Computed values

Crystal; Space group; System; Functional; Remark; Result; experiment
IrAg; #123; -; LDA; doubtful; largest local magnetic moment (spin contribution) 0.000 μ_B; -
(100) Al3As2Bi surface; #119; thickness t = 8.3 Å; LAK; -; electron affinity χ 3.95 eV; -
GaAlN2; R3m; (11-20) surface, 4.7 Å film; HSE06@PBE; -; VBM depth below vacuum 6.24 eV; -
Mg2AsI; #160; -; PBE+D3(BJ); -; calculated E_g 0.70 eV; -
Ga5AlSe6; -; 2D form; HSE; -; calculated E_g 2.81 eV; -
face-centered cubic Au; -; neutral N_i, 27 atoms per supercell; GGA-PBEsol; doubtful; mean density of states in a window of roughly ±0.4 eV centred on E_F 0.316 states/eV per atom; -
Bi3SbS2Te4; -; 2D form; LAK; doubtful; VBM depth below vacuum 5.25 eV; -
(100) SiO2 surface; #4; thickness t = 13.1 Å; GGA-PBEsol; -; specific surface energy 1.86 J/m2; SiO2 (amorphous): mean surface energy 0.259 J/m² (296 K, surface in air, HF solution calorimetry)
HfNb2CN2; P-3m1; -; GGA-PBEsol; -; "a-axis lattice constant 3.143 angstrom; length of lattice vector c 7.707 angstrom"; -
Al2GaInO6; #146; Pb_In, site fraction 1/4; TPSS; -; "net spin magnetisation per cell 0.926 μ_B; largest local magnetic moment (spin contribution) 0.231 μ_B"; -
(001) B20 MnSi surface; #198; thickness t = 9.0 Å; RPBE; -; magnetization M 0.80 μB/atom; -
MnP-type PdSi; #62; neutral Si_Pd, 32 atoms per supercell; LAK; -; mean density of states in a window of roughly ±0.4 eV centred on E_F 0.292 states/eV per atom; -